compound & case & theory & remark & result \\
\hline
bare TiN(100) & reaction C2H5S* → C2H5* + S* at a full inhibitor layer of diethyl sulfide (bound by Et2S → C2H5S* + C2H5*; 2.2 per nm²), 1.78 nm² cell & transition-state theory on rev-vdW-DF2//r²SCAN+rVV10 & r2SCAN+rVV10 missed its lab check on layers' densities and losses; the products may lie far above their lowest places; the reference surface relaxed to a lower form; with estimated vibrations & log10(k$_{rev}$/s⁻¹) at 250 °C 4.3 \\
bare W(110) surface & reaction [C6H5O3P]H* + MoCl5 → [C6H5O3P]MoCl4* + HCl at a full inhibitor layer of phenylphosphonic acid (bound by PhPO3H2 → PC6H6O3* + ½ H2; 2.0 per nm²), cell footprint 1.48 nm², gas pressure set to 10 Pa & transition-state theory on optB88-vdW//r²SCAN+rVV10 & not checked against measurements; with estimated vibrations & log10(k$_{rev}$/s⁻¹) at 400 °C 11.8; log10 of the reactive uptake coefficient at 400 °C 0.0 \\
bare Ru(10-10) & reaction MoO2Cl2 → MoO2Cl* + Cl* at a full inhibitor layer of (dimethylamino)trimethylsilane (bound by SiMe3(NMe2) → SiC5H14N* + ½ H2; 2.2 per nm²), less one molecule per cell,, 0.92 nm² cell, gas at 10 Pa & transition-state theory on rev-vdW-DF2//r²SCAN+rVV10 & not checked against measurements; its electronic state is in doubt; r2SCAN+rVV10's magnetism here may be an artefact; with estimated vibrations & log10(k$_{rev}$/s⁻¹) at 400 °C 9.6; log₁₀ of the forward reaction rate per surface site (s⁻¹) at 400 °C, back reaction ignored 4.2 \\